First-principles data

Ba2OPo in P4/nmm / HSE06 hybrid DFT / calculated smallest direct gap 2.430 eV / hole mass (harmonic mean over directions) 0.456 m_e / shear modulus (Hill average) 16.25 GPa / Young's modulus (Hill average) 42.24 GPa / elastic constant C11 59.07 GPa / elastic constant C12 43.88 GPa
S2SeTeW2 in Cm, [001] axis strained by +1%, remaining dimensions unchanged / HSE12s / calculated smallest direct gap 0.798 eV
As2BaGa2O7 in R32 / MACE-MPA-0 (machine-learned potential) / lowest optical phonon at the zone centre (negative if imaginary) -59.92 cm⁻¹
Hf2S6Zr in Cm, +1% axial strain in the [100] direction / HSE06 hybrid DFT / calculated band gap 1.82 eV